First-principles data

Calculations on ordered Si-for-Ga substitution (1 per 8 Ga sites) in GaAs (F4̄3m, cubic) (Ga₇SiAs₈ (F4̄3m), uncharged cell, pure shear stress on (111) along [112̄], other stresses zero) with DFT (r2SCAN) yield a bond distance r_Ga–As (bond with the largest elongation, shear strain 0%) of 2.478 angstrom, a bond distance r_Ga–As (bond with the largest elongation, shear strain 1.4%) of 2.476 angstrom, a bond distance r_Ga–As (bond with the largest elongation, shear strain 3.5%) of 2.471 angstrom, a bond distance r_Ga–As (bond with the largest elongation, shear strain 7%) of 2.467 angstrom, a bond distance r_Ga–As (bond with the largest elongation, shear strain 10.5%) of 2.465 angstrom and a bond distance r_Ga–As (bond with the largest elongation, shear strain 14%) of 2.470 angstrom.